{"formula": "potassium fluoride(110) slab", "sg": "Fm3̄m", "case": "3.8 Å film", "xc": "r2SCAN+D3(BJ)-ATM", "surface energy σ [J m⁻²]": 0.5}
{"formula": "Sr₂HfTiO₆", "sg": "I4/m", "xc": "DFT-PBE", "V/N [Å³/atom]": 13}
{"formula": "InAlSb2", "sg": "P3m1", "xc": "DFT-PBEsol", "V/N [Å³/atom]": 32}
{"formula": "Li₂TaNbO₆", "sg": "R3", "case": "neutral point defect Va_Ta, 40-atom cell", "xc": "DFT-PBE", "total spin magnetic moment of the cell [μ_B]": 5, "highest spin magnetic moment among all atomic sites [μ_B]": 1.021}
{"formula": "MoW₂Re", "sg": "Ama2", "xc": "SevenNet-0 (machine-learned potential)", "ΔH_f [eV atom⁻¹]": -0.1}
{"formula": "β-Ga2O3", "sg": "C2/m", "case": "(100) surface, 12.1 Å film", "experiment": "bulk Ga2O3 (β, C2/m): smallest direct gap = 4.9 eV (ARPES)", "xc": "DFT (r2SCAN)", "theoretical E_g^dir [eV]": 2.609}
{"formula": "Mn3CuAu2Sn2", "sg": "Amm2", "xc": "MACE-MPA-0 (machine-learned potential)", "Debye characteristic temperature from elastic data [K]": 201.5}
{"formula": "TaWMo₂Se₈", "sg": "Pmm2", "case": "neutral point defect Va_Se (next to 2 Mo and 1 Ta), 24-atom cell", "xc": "GFN1-xTB (tight binding)", "DOS within ~0.4 eV of E_F [states/eV per atom]": 0.221}
{"formula": "Si₂CGe(112̄0) slab", "sg": "P3m1", "case": "3.5 Å film", "xc": "PET-OMat-S (machine-learned potential)", "surface energy σ [J m⁻²]": 0.7}
{"formula": "w-aluminium nitride(101̄0) slab", "case": "8.1 Å film", "experiment": "AlN (P63mc): ionisation energy = 9.5 eV (air-exposed epitaxial film, unchanged after sputter and anneal, synchrotron ARUPS)", "xc": "DFT (LDA)", "ionization energy [eV]": 5.9}
{"formula": "iridium(IV) oxide(001) slab", "sg": "P4₂/mnm", "case": "6.3 Å film", "xc": "DFT-PBEsol", "mean nearest-neighbor separation [Å]": 1.909, "z_max − z_min of the slab's atomic positions [Å]": 4.825, "shortest nearest-neighbor distance [Å]": 1.884}
{"formula": "hafnium(IV) selenide(001) slab", "sg": "P2₁/c", "case": "6.5 Å film", "xc": "DFT-PBEsol", "electron affinity χ [eV]": 4.9}